Simulation summary

At the r2SCAN level, Al substitution for W at the (112)[1-10] symmetric tilt GB in C11b-type WSi2 (solute on the most highly compressed W site, 0.82 nm² of boundary per solute atom) (remark: not checked against measurements; the solute relaxes over 1 Å off that site) shows a solute segregation energy, referenced to a substitutional site in bulk WSi2 (negative values favour segregation) of -0.69 eV.

According to r2SCAN, Cl-for-W substitution at the CSL interface of tetragonal WSi2(110) and TiN(111) (Ti-terminated) (A = 0.71 nm² per solute, coincidence lattice of 4:9 surface meshes, azimuthal rotation 0.2°, TiN strained by 1.2% and 0.4%) (remark: not checked against measurements; an idealized interface, with no sites tried inside the TiN) has a ΔE_seg for the lowest-energy segregation site, bulk WSi2 substitutional reference (negative = attractive) of -3.44 eV.

At the PBEsol level, Sb_Si substitutional defect at the coincidence-site interface of tetragonal-phase WSi2(110) and Ta-terminated WC-structured TaN(0001) (A = 0.71 nm² per solute, coincidence lattice of 4:9 surface meshes, azimuthal rotation 0.2°, TaN strained by 3.1% and 2.3%) (remark: not checked against measurements; an idealized interface, with no sites tried inside the TaN) shows a ΔE_seg for the lowest-energy segregation site, bulk WSi2 substitutional reference (negative = attractive) of -0.63 eV.

According to r2SCAN, Cl substituting for Si at the coincidence interface of tetragonal WSi2(110) with Si-terminated 3C-SiC(111) (substituting on the most open Si site, one solute atom per 0.71 nm², matched at 4:9 surface cells, rotated by 0.2°, SiC strained by -1.7% and -2.5%) (remark: not checked against measurements; an idealized interface, with no sites tried inside the SiC) has a solute segregation energy, referenced to a substitutional site in bulk WSi2 (negative values favour segregation) of -3.62 eV.